Simulation summary

HgMg3S3Se in P3m1 | MACE-MPA-0 (machine-learned potential) | bulk modulus K: 51 GPa
hcp Li in P6_3/mmc, +3.6% equibiaxial strain in (11-20), other strain components zero | MEAM (force field) (remark: without LO-TO splitting) | maximum zone-center phonon frequency (no LO-TO splitting): 225 cm⁻¹